orthorhombic ordered AlP0.75As0.25 [Amm2]
functional: GFN1-xTB (tight binding)
cell volume per atom: 21 Å^3/atom

cubic AgCoF6K2 [Fm-3m], +0.5% biaxial strain in the (001) plane
functional: PBE
theoretical density: 3.778 g/cc

monoclinic C2Ge2Si3Sn [Pm]
functional: rSCAN
remark: doubtful: it includes the strain energy of another functional's geometry
formation enthalpy: 0.3 eV atom⁻¹

cubic BaCd4La [F-43m], +1.5% uniaxial strain along [001]
functional: PBEsol
cell volume per atom: 27 Å^3/atom